Calculated properties

r2SCAN+rVV10 predicts that a surface P atom (bonded to 3 In, and to Hf of the adsorbate; 0.3 Å below the adsorbate-free surface's top heavy atom) beside the adsorbed product of the step Hf(NMe2)4 → Hf(NMe2)3* + NMe2* on bare InP(110) (coverage 0.68 per nm²) (remark: the product may have lower forms) has a shortest P-In bond distance of 2.51 Å, a P-In bond length (max) of 2.66 Å and a P–Hf bond length to the adsorbate of 2.60 Å.